diamond cubic silicon (space group Fd-3m, no. 227), gold–silicon complex (Au_{Si}–Si_{i}), global-minimum configuration found for each charge state by HSE06 => minimum principal component of the elastic dipole tensor, charge state -1, Fermi level at the valence band maximum (positive for expansion) 5.4 eV, intermediate principal value of the elastic dipole tensor (positive = expansive) for charge state -1, Fermi level at the VBM 5.4 eV, highest elastic dipole principal value for the defect with charge -1, Fermi level at the top of the valence band (expansion positive) 16.2 eV
wurtzite beryllia, gold in an interstitial position, in the lowest-lying minimum on its diffusion path by r²SCAN (remark: a rival form or path lies close; not checked against measurements) => minimum principal component of the elastic dipole tensor, charge state +1, Fermi level at the valence band maximum (positive for expansion) 28.0 eV, intermediate principal value of the elastic dipole tensor (positive = expansive) for charge state +1, Fermi level at the VBM 36.4 eV, highest elastic dipole principal value for the defect with charge +1, Fermi level at the top of the valence band (expansion positive) 43.4 eV
wurtzite aluminum nitride (space group P6_3mc, no. 186), germanium–lithium complex (Ge_{Al}–Li_{Al}), global-minimum configuration found for each charge state by DD-r2SCAN (remark: the spin is unsure; not checked against measurements) => minimum principal component of the elastic dipole tensor, charge state +1, Fermi level at the valence band maximum (positive for expansion) 2.1 eV, intermediate principal value of the elastic dipole tensor (positive = expansive) for charge state +1, Fermi level at the VBM 5.4 eV, highest elastic dipole principal value for the defect with charge +1, Fermi level at the top of the valence band (expansion positive) 11.2 eV
monoclinic hafnium dioxide (space group P2_1/c, no. 14), aluminum–niobium complex (Al_{Hf}–Nb_{Hf}), global-minimum configuration found for each charge state by DD-r2SCAN (remark: not checked against measurements) => lowest eigenvalue of the elastic dipole tensor in charge state 0 (positive for lattice expansion) -20.3 eV, P2 (q = 0), elastic dipole tensor eigenvalue with P1 ≤ P2 ≤ P3 (positive for expansion) -11.7 eV, maximum eigenvalue of the elastic dipole tensor Pij for q = 0 (positive = expansive) -5.7 eV
HfZrO4 (space group Pc), C on O's site next to Ga on Hf's site, an ordered alloy, in its lowest form at each charge by DD-r2SCAN (remark: not checked against measurements) => minimum principal component of the elastic dipole tensor, charge state +3, Fermi level at the valence band maximum (positive for expansion) 0.0 eV, intermediate principal value of the elastic dipole tensor (positive = expansive) for charge state +3, Fermi level at the VBM 6.1 eV, highest elastic dipole principal value for the defect with charge +3, Fermi level at the top of the valence band (expansion positive) 23.0 eV
rutile germanium oxide, cadmium substituting for germanium, global-minimum configuration found for each charge state by r²SCAN (remark: the supercell may bias an open shell's anisotropy; not checked against measurements) => lowest eigenvalue of the elastic dipole tensor in charge state 0 (positive for lattice expansion) 11.6 eV, P2 (q = 0), elastic dipole tensor eigenvalue with P1 ≤ P2 ≤ P3 (positive for expansion) 17.0 eV, maximum eigenvalue of the elastic dipole tensor Pij for q = 0 (positive = expansive) 22.6 eV
4H-silicon carbide, arsenic–chlorine complex (As_{Si}–Cl_{C}), global-minimum configuration found for each charge state by DD-r2SCAN (remark: not checked against measurements) => minimum principal component of the elastic dipole tensor, charge state +1, Fermi level at the valence band maximum (positive for expansion) 21.9 eV, intermediate principal value of the elastic dipole tensor (positive = expansive) for charge state +1, Fermi level at the VBM 22.9 eV, highest elastic dipole principal value for the defect with charge +1, Fermi level at the top of the valence band (expansion positive) 24.7 eV
α-Al2O3 (space group R-3c), C on Al's site next to Hf on Al's site, in its lowest form at each charge by DD-r2SCAN (remark: not checked against measurements) => minimum principal component of the elastic dipole tensor, charge state +2, Fermi level at the valence band maximum (positive for expansion) 14.1 eV, intermediate principal value of the elastic dipole tensor (positive = expansive) for charge state +2, Fermi level at the VBM 14.1 eV, highest elastic dipole principal value for the defect with charge +2, Fermi level at the top of the valence band (expansion positive) 36.9 eV
alpha-quartz silicon dioxide (space group P3_221, no. 154), vacancy–hydrogen complex (Vac_{Si}–H_{i}), global-minimum configuration found for each charge state by HSE06 (remark: the supercell may bias an open shell's anisotropy; depends on the cell's size; not checked against measurements) => lowest eigenvalue of the elastic dipole tensor in charge state 0 (positive for lattice expansion) -24.4 eV, P2 (q = 0), elastic dipole tensor eigenvalue with P1 ≤ P2 ≤ P3 (positive for expansion) 4.4 eV, maximum eigenvalue of the elastic dipole tensor Pij for q = 0 (positive = expansive) 10.6 eV
cubic Y2O3 (space group Ia-3), Al on Y's site next to Si on Y's site, in its lowest form at each charge by HSE06 (remark: not checked against measurements) => minimum principal component of the elastic dipole tensor, charge state -1, Fermi level at the valence band maximum (positive for expansion) -11.2 eV, intermediate principal value of the elastic dipole tensor (positive = expansive) for charge state -1, Fermi level at the VBM -6.3 eV, highest elastic dipole principal value for the defect with charge -1, Fermi level at the top of the valence band (expansion positive) -4.3 eV
sinoite (disilicon dinitride oxide), boron–carbon complex (B_{Si}–C_{N}), global-minimum configuration found for each charge state by HSE06 (remark: the pair may not be bound; not checked against measurements) => minimum principal component of the elastic dipole tensor, charge state -2, Fermi level at the valence band maximum (positive for expansion) -1.9 eV, intermediate principal value of the elastic dipole tensor (positive = expansive) for charge state -2, Fermi level at the VBM 2.7 eV, highest elastic dipole principal value for the defect with charge -2, Fermi level at the top of the valence band (expansion positive) 3.7 eV